First-principles data

[HISS] H at an interstitial site in a-InGaZnO4, 168-atom supercell, sample 2 (remark: a learned potential made the glass; not checked against measurements): transition level below conduction band (+1/-1, between each charge's most stable site, counting only the hydride at -1) = -0.44 eV, transition level below conduction band (+1/-1, between each charge's most stable site) = -0.40 eV